According to hybrid DFT (HSE06), Al8Cu (space group I4/mmm) (remark: without LO-TO splitting) has a top zone-centre optical mode of 312 cm-1.
According to PET-OMat-S (machine-learned potential), In4Rh3 (space group R-3m) (remark: without LO-TO splitting) has a top zone-centre optical mode of 179 cm-1.
At the DFT (PBEsol) level, Cr3Sn (space group Pm-3n) (remark: without LO-TO splitting) shows a top zone-centre optical mode of 300 cm-1.
According to MACE-MPA-0 (machine-learned potential), Ba2OSc2Sn2 (space group I4/mmm) (remark: without LO-TO splitting) has a top zone-centre optical mode of 312 cm-1.